DFT results

| Formula | Symmetry | System | Method | Remark | Result |
|---|---|---|---|---|---|
| C4 Ga1 Ta2 Ti1 | #10 | - | GGA-PBEsol | - | ρ(300 K) 24.6 micro-ohm cm |
| Al1 Au1 | #191 | - | r²SCAN | - | lowest optical-branch frequency at the BZ center (negative for an imaginary mode) -73.99 1/cm |
| Nb1 O6 Sr2 Ti1 | #87 | - | DFT-LDA | - | volume 12.0 Å^3/atom |
| Ag1 Cu7 | #225 | - | PET-OMat-S (machine-learned potential) | without LO-TO splitting | highest Γ-point phonon frequency 254 1/cm |
| CsNa2Bi | Pmmn | -1.5% uniaxial strain along [010] | DFT-LDA | - | D(E) averaged from about 0.2 eV below to about 0.2 eV above EF 0.173 states/eV per atom |
| In1 Mg1 Rb1 Sr1 | #216 | - | vdW-DF-cx | - | D(E) averaged from about 0.2 eV below to about 0.2 eV above EF 0.936 states/eV per atom; Fermi-surface average of vF 4.101 10⁵ m/s |
| ZrScSb | P4/nmm | - | BLYP | doubtful: it includes the strain energy of another functional's geometry | energy relative to the composition-weighted average of Sc2Sb and Zr2Sb in their P4/nmm forms 74.28 meV/atom |
| Co1 Mn2 Ni9 | #164 | - | GGA-PBEsol | - | lowest optical-branch frequency at the BZ center (negative for an imaginary mode) 128.1 1/cm |
| Li1 Te2 V1 | #194 | - | DFT-LDA | without LO-TO splitting | highest Γ-point phonon frequency 346 1/cm |
| Al4 Cu2 Pt1 | #65 | - | GGA-PBEsol | - | electron-phonon coupling constant λ 0.250; electron mean free path at room temperature 21.80 nm |
| F6 Mn1 Ni1 | #148 | - | GGA-PBEsol | without LO-TO splitting | highest Γ-point phonon frequency 565 1/cm |
| Ag1 Au1 In2 | #38 | - | optB88-vdW | - | D(E) averaged from about 0.2 eV below to about 0.2 eV above EF 0.312 states/eV per atom |